Simulation summary

When boron at the indium position (B$_{In}$) in bixbyite In$_2$O$_3$ (In site with C2 symmetry, neutral charge state, off-site B resembling an interstitial-vacancy pair, defect concentration 1×10²⁰ cm⁻³) is calculated with PBEsol (partly with r2SCAN force constants) + T-matrix and Boltzmann transport (remark: the same calculation in r2SCAN missed its lab check), the mean defect-induced phonon scattering rate at 0.5 THz is 0.22 ns⁻¹, the mean defect-induced phonon scattering rate at 1 THz is 3.9 ns⁻¹, the mean defect-induced phonon scattering rate at 1.5 THz is 30 ns⁻¹, the mean defect-induced phonon scattering rate at 2 THz is 100 ns⁻¹, the mean defect-induced phonon scattering rate at 3 THz is 120 ns⁻¹ and the mean defect-induced phonon scattering rate at 4 THz is 120 ns⁻¹.
When a Zn atom (bonded to 4 O; 2.62 Å from the defect) at interstitial H (charge -1; as H on metal; nearest metals In at 2.0 Å, In at 2.1 Å, Zn at 2.4 Å, Zn at 2.6 Å and Zn at 2.7 Å) in amorphous InZnO_x (In/Zn = 1/3) is calculated with HSE06 on r2SCAN geometries (remark: such values missed their lab check; a learned potential made the glass; usually not the lowest form at this charge), the ⁶⁷Zn quadrupole coupling constant (C_Q) is 14.8 MHz.
When phosphorus at the silicon position (P$_{Si}$) in ZrSi$_2$ (Cmcm, orthorhombic) (Si (4c), 1NN: Si, 2.60 Å) is calculated with r2SCAN meta-GGA, the ΔV$_{rel}$, 216-site supercell is 0.1 Å^3, the d$_{min}$(defect–Si) is 2.64 Å and the QTAIM charge of the P defect atom is -1.06 e.
We ran r2SCAN meta-GGA on an In atom (with a share of the trapped electrons; neighbours O at 2.14, 2.16, 2.45 and 2.48 Å; nearest metal In at 2.97 Å; 2.95 Å from the defect) at interstitial H (charge -1; as a hydroxyl; nearest metals Zn at 2.5 Å, In at 2.8 Å, Ga at 2.9 Å, In at 2.9 Å and Ga at 3.5 Å) in reduced-density amorphous InGaZnO$_4$ (ρ = 4.75 g cm⁻³) (remark: a learned potential made the glass; it may ionize in a larger cell; metals trap two of the electrons, and in HSE06 such forms are almost never as stable as charge +1; includes a lasting rearrangement of the glass) and found that its n$_s$(defect) − n$_s$(no defect) within the same atom's sphere is 0.17.
When interstitial Au in C (Fd-3m) (in the lowest form on its migration path) is calculated with r2SCAN meta-GGA (remark: this method missed its lab check), the relaxation volume ΔV$_{rel}$ of the +1 charge state, Fermi energy at the valence band edge is 25.7 Å^3 and the relaxation volume at charge +1, Fermi level at the bottom of the conduction band is 26.6 Å^3.
We ran r2SCAN+rVV10 on Rh_4/α-Al$_2$O$_3$(0001) (clean surface) (lowest-energy 3D or upright configuration) and found that its shortest Rh-Rh distance in the cluster is 2.44 Å, its minimum distance to surface O atoms is 2.19 Å, its Bader charge transfer from the cluster to the support (positive when the cluster loses electrons) is -0.11 e, its net spin magnetization of the cluster by Hirshfeld partitioning is 5.7 μB and its E$_{adh}$ (vs. isolated cluster at its as-adsorbed geometry, positive if bound) is 4.58 eV.
When W at the Σ9 (221)[1-10] symmetric tilt grain boundary in fcc Cu (one solute atom per 0.77 nm²) is calculated with DFT (PBEsol) (remark: the same calculation in r2SCAN missed its lab check), the E$_{seg}$,min (from a bulk Cu substitutional site, negative if bound) is -0.19 eV.
When As-site-doped InAs (F-43m) with 2.8×10²⁰ S atoms per cm³ (1.56% of that sublattice) (non-SOC calculation, ordered array of charge-neutral dopants, undoped r2SCAN+rVV10 cell parameters) is calculated with LAK on r2SCAN geometries (remark: not checked against measurements), the impurity potential seen by electrons 1.25 eV from E$_C$ at a crystal momentum transfer of 0.45 Å⁻¹ (rms matrix element × V$_{cell}$) is 130 eV Å³.